Computed values

- Mn3GeS7 (P1): r2SCAN+rVV10 calculated minimum vertical gap between the valence and conduction bands 0.63 eV
- TlYSiS4 (P21/m): HSE06 calculated minimum vertical gap between the valence and conduction bands 3.42 eV, calculated Eg^SOC 3.25 eV, calculated minimum vertical band gap in the presence of SOC 3.26 eV
- ZrCuGa (Imm2, #44): r2SCAN lightness (L*) 73, CIELAB a* 0.00, color parameter b* 5, C*ab 5
- Mg2InGa (P4/mmm): r2SCAN formation energy -0.13 eV per atom
- Ca3As4 (Fdd2): r2SCAN+rVV10 modulus of rigidity 30.3 GPa, elastic modulus 75.4 GPa, Poisson ratio (ν) 0.24, mass density 4.08 g/cm^3, K 48.8 GPa, universal anisotropy factor AU 0.08
- Sc6Co2Rh (Immm, #71): r2SCAN volume scaling exponent of the magnetic moment 3.97, K 86.5 GPa
- C19H14Cl2O3 (P2_1, #4): HSE06 calculated minimum vertical gap between the valence and conduction bands 4.39 eV, calculated Eg^SOC 4.39 eV
- BaRhGa (P4/nmm, #129): r2SCAN+rVV10 wavelength at the reflectance minimum 580 nm, R at the reflectance dip 45 %
- ScMg3Au12 (P4/mmm): r2SCAN imaginary dielectric function ε2 (interband only) at 0.5 eV 106, imaginary dielectric function ε2 (interband only) at 0.75 eV 48, imaginary dielectric function ε2 (interband only) at 1 eV 31, imaginary dielectric function ε2 (interband only) at 1.25 eV 19, imaginary dielectric function ε2 (interband only) at 1.5 eV 14, imaginary dielectric function ε2 (interband only) at 2 eV 8.4
- Ir4PdB4 (P-1, #2): r2SCAN compression modulus 223 GPa
- Zr3Co6Si2 (Im-3m, #229): r2SCAN volume magnetization μ0M 0.37 T, spin polarization ratio at the Fermi level -21 %
- BaCuSn3 (I4mm, #107): r2SCAN DOS at the Fermi level (SOC included) 0.25 per eV per atom
- NiCoCrO4 (P4_122, #91): r2SCAN+U Pugh's ratio B/G 3.69, longitudinal sound velocity vL 7.14 km/s, shear-wave speed cs 3.18 km/s, Debye sound velocity vD 3.59 km/s, TD 495 K, theoretical minimum κL 1.6 W/(m·K)
- BaInSn2 (Pnma, #62): r2SCAN barium 5p occupation number per atom 6.0, occupied Ba 5p band center relative to the Fermi level -14.39 eV, indium 5s occupation number per atom 1.4, occupied In 5s band center relative to the Fermi level -5.06 eV, indium 5p occupation number per atom 2.0, occupied In 5p band center relative to the Fermi level -3.18 eV
- K3CePm2Se6 (C2/m, #12): r2SCAN+rVV10 (remark: 4f levels left out) calculated minimum vertical gap between the valence and conduction bands 0.86 eV
- C6H8CaN2O8S2 (P-1): r2SCAN+rVV10 Vzz(Ca) 1.70 ×10²¹ V/m², ηQ(Ca) 0.42, absolute value of eQV_zz/h at the calcium nucleus 1.68 MHz, frequency of the uppermost Ca NQR line 0.354 MHz
- Ra2ScIrO6 (Fm-3m): r2SCAN 6d-projected local density of states at the Fermi level per eV per radium atom 0.043, 3d-projected local density of states at the Fermi level per eV per scandium atom 0.11, 5d-projected local density of states at the Fermi level per eV per iridium atom 1.45, 2p-projected local density of states at the Fermi level per eV per oxygen atom 0.18
- Pd8In2P (P4/mmm, #123): r2SCAN Fermi-level density of states 0.25 per eV per atom
- AgRuO3 (R-3, #148): r2SCAN shifted to the HSE06 gap long-wavelength limit of the optical refractive index n∞ 3.24, ε∞ 10.5, refractive index at a wavelength of 589 nm 3.94, birefringence Δn at long wavelengths 0.392, birefringence at 589 nm 0.729, photon energy at which the direct absorption coefficient reaches 1 μm⁻¹ 1.62 eV
- Ca2Mg3Zn (R-3m, #166): r2SCAN optical absorption per unit volume of a small spherical particle in water between 400 and 700 nm 35 μm²/μm³, optical absorption per unit volume of a small spherical particle in water between 700 and 1350 nm 2.6 μm²/μm³
- Zr6Bi2Sb (P-62m, #189): r2SCAN Fermi-level density of states 0.88 per eV per atom
- LaAu4Al4 (P42/nmc): r2SCAN optical absorption per unit volume of a small spherical particle in water between 400 and 700 nm 16 μm²/μm³, optical absorption per unit volume of a small spherical particle in water between 700 and 1350 nm 4.4 μm²/μm³
- Sr2Ca(BO3)2 (C2/m, #12): r2SCAN shifted to the HSE06 gap long-wavelength limit of the optical refractive index n∞ 1.71, ε∞ 2.94, refractive index at a wavelength of 589 nm 1.73, birefringence Δn at long wavelengths 0.066, birefringence at 589 nm 0.069, Abbe no. 62
- K2AgCdCl5 (Cmc2_1, #36): r2SCAN + SOC valence-band spin splitting Δv 100 meV, k-linear spin-splitting coefficient of the valence band 0.46 eV Å, conduction-band spin splitting 0.00 meV